DFT results

Neutral antisite Ti on the Nb sublattice in Ba₃Nb₂TiO₉ in P-3m1 (30-atom cell, from the pure elements) was studied in HSE06 (remark: doubtful: it includes the strain energy of another functional's geometry), where its formation energy E_f equals -1.60 eV.
ordered MgSe₀.₂₅S₀.₂₅Te₀.₅ in I-4 was studied in PBEsol, where its longitudinal wave speed cL in a polycrystal equals 4.291 km s⁻¹, its transverse wave speed cT in a polycrystalline solid equals 2.019 km s⁻¹ and its Debye temperature derived from elastic moduli equals 221.6 K.
Sb substituting for Si in Sn3Si3N8 in P-6 (1 in 6) was studied in HSE06, where its calculated widest gap in the density of states around EF equals 1.674 eV and its calculated HOMO-LUMO energy gap ΔEHL equals 0.000 eV.
Within PBEsol, ordered Mg₀.₅Hg₀.₅Se in Pmn2₁ is found to have a calculated widest gap in the density of states around EF of 0.443 eV and a calculated HOMO-LUMO energy gap ΔEHL of 0.443 eV.